First-principles data

1. SrS, (001)-oriented slab, thickness of about 12 Å, with substitution of the outermost Sr by Ba: DFT (PBEsol) electron affinity χ 1.2 eV
2. GaInCu2O4 (11-20) surface (P-3m1), slab thickness = 8.0 Å: DFT (PBE) electron affinity χ 4.4 eV
3. PtZrSn2S8, 2D form: DFT (PBEsol) electron affinity χ 5.4 eV
4. Ge5C (11-20) surface (P3m1), slab thickness = 3.8 Å: DFT-LDA electron affinity χ 4.5 eV
5. SnPbSSe (11-20) surface (R3m), slab thickness = 6.4 Å: DFT (PBEsol) electron affinity χ 4.0 eV
6. WSeTe (P-3m1), 2D form, 1L: r²SCAN+D3(BJ) (remark: doubtful) electron affinity χ 4.0 eV
7. MoSSe (Pnma), sheet, 2 layers: r²SCAN+D3(BJ)-ATM electron affinity χ 4.1 eV
8. 1T-SnSe2 (P-3m1), 2D form, 1L: PBE+D3 electron affinity χ 5.2 eV [measured: SnSe2 (P-3m1): electron affinity = 5.18 eV (n-type)]
9. wurtzite InP (11-20) surface, slab thickness = 6.3 Å: HSE06@PBE electron affinity χ 4.0 eV [measured: InP (zincblende, F-43m): electron affinity = 4.35 eV (300 K)]
10. GeSi3 (11-20) surface (R3m), 5.8-Å-thick slab passivated with hydrogen: HSE06@PBE electron affinity χ 3.0 eV
11. BiSbSe3 (R3m), 2D form, 1L: revPBE+D3(BJ) (remark: doubtful) electron affinity χ 4.8 eV
12. MgS (10-10) surface (P63mc), slab thickness = 3.5 Å: DFT (PBE) electron affinity χ 3.6 eV
13. PbICl, 2D form: DFT (r2SCAN) (remark: doubtful) electron affinity χ 3.8 eV
14. GaTlZnO4 (11-20) surface (R3m), slab thickness = 5.1 Å: PBE+D3(BJ) electron affinity χ 5.2 eV
15. TiGeO4 (001) surface (I41/a), slab thickness = 10.2 Å: hybrid DFT (HSE06) electron affinity χ 4.2 eV
16. Sn2AsBr (Pmn21), 2D form, 1L: vdW-DF-cx electron affinity χ 4.7 eV